compound; case; method; remark; result
shorted capacitor of polar (Pca21) Hf0.5Zr0.5O2 (001) on Ti-ended TiN(111) and under Al(111); 8 cation planes thick, ordered alloy, rock-salt TiN and fcc Al strained to fit the film, abrupt single-domain model, polarization counted from cubic fluorite, at the bottom electrode; spin-polarized r²SCAN+rVV10 on geometries relaxed without spin; "the same calculation in r2SCAN+rVV10 missed its lab check; the top electrode is strained by up to 6.9%; an electrode reconstructed; includes any change in the interface's bonding"; n-type SBH difference between polarization states (away from minus toward the electrode) 0.65 eV
short-circuited Ni/o-Hf0.5Zr0.5O2/Ni heterostructure (polar Pca2_1 phase, all layers (001)-oriented); 8 cation planes in the ordered alloy film, lattice mismatch taken up by straining the fcc nickel, sharp-interface monodomain model, polarization relative to the cubic fluorite parent; PBEsol on r²SCAN+rVV10 geometries; "the same calculation in r2SCAN+rVV10 missed its lab check; includes any change in the interface's bonding"; n-type SBH difference between polarization states (away from minus toward the electrode) -0.44 eV
ferroelectric o-phase (Pca21) Hf0.5Zr0.5O2 (001) layer between two grounded Ti-terminated TiN (111) contacts; 8 cation planes thick, ordered alloy, rock-salt TiN strained to fit the film, abrupt single-domain model, polarization counted from cubic fluorite, with 1/2 O removed and 1/2 N added for each outermost cation at its top interface, at the bottom electrode; PBEsol with a finer k-mesh on r²SCAN+rVV10 geometries; "the same calculation in r2SCAN+rVV10 missed its lab check; includes any change in the interface's bonding"; n-type SBH difference between polarization states (away from minus toward the electrode) 0.50 eV
Al(001)/P4mm-PbTiO3(001)/Al(001) junction in short circuit; 16 cation planes thick, ending in TiO2 below and PbO above, fcc Al strained to fit the film, abrupt single-domain model, at the bottom electrode; RPBE on r²SCAN+rVV10 geometries; "the same calculation in r2SCAN+rVV10 missed its lab check; carriers spilled into the film in r2SCAN+rVV10, so barriers and fields reflect a pinned band edge, not the interface; an electrode reconstructed; sensitive to the k-mesh; includes any change in the interface's bonding"; n-type SBH difference between polarization states (away from minus toward the electrode) 0.36 eV
wurtzite Al0.67Sc0.33N(0001) capacitor with short-circuited Mo(110) electrodes; 8 cation planes thick, ordered alloy with zigzag chains of the rarer cation, bcc Mo strained to fit the film, abrupt single-domain model, with Al in place of all the outermost cations at its top interface, at the bottom electrode; RPBE on r²SCAN+rVV10 geometries; "the same calculation in r2SCAN+rVV10 missed its lab check; includes any change in the interface's bonding"; n-type SBH difference between polarization states (away from minus toward the electrode) -0.50 eV
wurtzite Al0.67Sc0.33N(0001) capacitor with short-circuited W(110) electrodes; 8 cation planes thick, ordered alloy with zigzag chains of the rarer cation, bcc W strained to fit the film, abrupt single-domain model, with 1/3 N added for each outermost cation at its top interface, at the top electrode; RPBE on r²SCAN+rVV10 geometries; "the same calculation in r2SCAN+rVV10 missed its lab check; includes any change in the interface's bonding"; n-type SBH difference between polarization states (away from minus toward the electrode) -0.36 eV
shorted thin-film capacitor of wurtzite-structured Al0.67Sc0.33N(0001) with Ti-terminated TiN(111) as top and bottom electrodes; 8 cation planes thick, ordered alloy with zigzag chains of the rarer cation, rock-salt TiN strained to fit the film, single domain, with Si in place of all the outermost cations at its top interface, at the bottom electrode; PBEsol with a finer k-mesh on r²SCAN+rVV10 geometries; "the same calculation in r2SCAN+rVV10 missed its lab check; the electrode is strained by up to 5.6%; an interface reacted; carriers spilled into the film in r2SCAN+rVV10, so barriers and fields reflect a pinned band edge, not the interface; includes any change in the interface's bonding"; n-type SBH difference between polarization states (away from minus toward the electrode) -1.16 eV
short-circuited W(110)/Hf0.5Zr0.5O2(001)/W(110) capacitor with a polar Pca2_1 film; 8 cation planes thick, ordered alloy, bcc W strained to fit the film, single domain, polarization counted from cubic fluorite, with Sn in place of all the outermost cations at its top interface, at the bottom electrode; PBEsol with a finer k-mesh on r²SCAN+rVV10 geometries; "the same calculation in r2SCAN+rVV10 missed its lab check; an interface reacted; includes any change in the interface's bonding"; n-type SBH difference between polarization states (away from minus toward the electrode) -0.28 eV
a shorted capacitor of polar (Pca21) Hf0.5Zr0.5O2 (001) between Ir(111) electrodes; 8 cation planes thick, ordered alloy, fcc Ir strained to fit the film, abrupt single-domain model, polarization counted from cubic fluorite; r²SCAN+rVV10; "this method missed its lab check; the electrode is strained by up to 6.7%; includes any change in the interface's bonding"; "n-type SBH difference between polarization states (away from minus toward the electrode) -0.45 eV; effective charge-screening length l_eff -0.034 Å"
wurtzite AlN(0001) capacitor with shorted TiC(110) electrodes; 8-cation-layer monodomain film, rock-salt TiC electrodes strained to match it; spin-polarized r²SCAN+rVV10 on geometries relaxed without spin; "the same calculation in r2SCAN+rVV10 missed its lab check; an electrode reconstructed; an interface reacted; includes any change in the interface's bonding"; n-type SBH difference between polarization states (away from minus toward the electrode) 0.37 eV
short-circuited Ti(0001)/Hf0.5Zr0.5O2(001)/Ti(0001) capacitor with a polar Pca2_1 film; 8 cation monolayers, chemically ordered, hcp Ti epitaxially strained to the ferroelectric, atomically sharp interfaces, monodomain, P referenced to the Fm-3m fluorite phase; PBEsol on r²SCAN+rVV10 geometries; "the same calculation in r2SCAN+rVV10 missed its lab check; includes any change in the interface's bonding"; n-type SBH difference between polarization states (away from minus toward the electrode) 0.47 eV
short-circuited Pt/o-Hf0.5Zr0.5O2/Pt heterostructure (polar Pca2_1 phase, all layers (111)-oriented); 6 cation planes thick, ordered alloy, fcc Pt strained to fit the film, abrupt single-domain model, polarization counted from cubic fluorite, with Al in place of all the outermost cations and 1/2 O removed for each outermost cation at its top interface, at the top electrode; PBEsol with a finer k-mesh on r²SCAN+rVV10 geometries; "the same calculation in r2SCAN+rVV10 missed its lab check; an electrode reconstructed; includes any change in the interface's bonding"; n-type SBH difference between polarization states (away from minus toward the electrode) -0.47 eV
ferroelectric orthorhombic (Pca2_1) HfO2(001) sandwiched between short-circuited Si-terminated NiSi2(001) electrodes; 8-cation-plane slab, NiSi2 in the fluorite structure epitaxially strained to the slab, atomically abrupt contacts, no domain walls, zero of polarization at cubic fluorite; r²SCAN+rVV10; "this method missed its lab check; the electrode is strained by up to 6.7%; an electrode reconstructed; includes any change in the interface's bonding"; "n-type SBH difference between polarization states (away from minus toward the electrode) 0.21 eV; effective charge-screening length l_eff 0.017 Å"
wurtzite Al0.67Sc0.33N(0001) capacitor with short-circuited Pt(111) electrodes; 8 cation planes thick, ordered alloy with zigzag chains of the rarer cation, fcc Pt strained to fit the film, single domain, with 1/3 O added for each outermost cation at its top interface, at the bottom electrode; r²SCAN+rVV10; "this method missed its lab check; an interface reacted; includes any change in the interface's bonding"; "n-type SBH difference between polarization states (away from minus toward the electrode) -0.57 eV; effective charge-screening length l_eff -0.024 Å"
short-circuited V/o-HfO2/V heterostructure (polar Pca2_1 phase, all layers (111)-oriented); monodomain film of 6 cation layers, body-centered cubic vanadium strained to match it, abrupt interfaces, cubic fluorite as the nonpolar reference; PBEsol with a finer k-mesh on r²SCAN+rVV10 geometries; "the same calculation in r2SCAN+rVV10 missed its lab check; an electrode reconstructed; includes any change in the interface's bonding"; n-type SBH difference between polarization states (away from minus toward the electrode) -0.15 eV
short-circuited Mo(110)/Hf0.5Zr0.5O2(001)/Mo(110) capacitor with a polar Pca2_1 film; 8 cation planes thick, ordered alloy, bcc Mo strained to fit the film, abrupt single-domain model, polarization counted from cubic fluorite, with Ti in place of the metal of the electrode's first plane at its top interface, at the top electrode; spin-polarized r²SCAN+rVV10 on geometries relaxed without spin; "the same calculation in r2SCAN+rVV10 missed its lab check; a band edge is near the Fermi level in r2SCAN+rVV10, so carriers may spill into the film; electrons in the film probably pin an interface's barrier; includes any change in the interface's bonding"; n-type SBH difference between polarization states (away from minus toward the electrode) 0.79 eV
(0001) slab of GaN in the wurtzite structure between the LaO faces of shorted LaNiO3(001) electrodes; 8 cation monolayers thick, cubic perovskite LaNiO3 strained to fit the film, single domain; PBEsol on r²SCAN+rVV10 geometries; "the same calculation in r2SCAN+rVV10 missed its lab check; an electrode reconstructed; an interface reacted; includes any change in the interface's bonding"; n-type SBH difference between polarization states (away from minus toward the electrode) 0.89 eV
a shorted capacitor of polar (Pca21) ZrO2 (001) between Cu(111) electrodes; 8 cation planes thick, fcc Cu strained to fit the film, abrupt single-domain model, polarization counted from cubic fluorite; r²SCAN+rVV10; "this method missed its lab check; includes any change in the interface's bonding"; "n-type SBH difference between polarization states (away from minus toward the electrode) -0.72 eV; effective charge-screening length l_eff -0.050 Å"
a shorted capacitor of wurtzite AlN (0001) between Pt(111) electrodes; 8 cation planes thick, fcc Pt strained to fit the film, single domain, with 1/3 F added for each outermost cation at its top interface, at the top electrode; PBEsol on r²SCAN+rVV10 geometries; "the same calculation in r2SCAN+rVV10 missed its lab check; an electrode reconstructed; an interface reacted; includes any change in the interface's bonding"; n-type SBH difference between polarization states (away from minus toward the electrode) 0.17 eV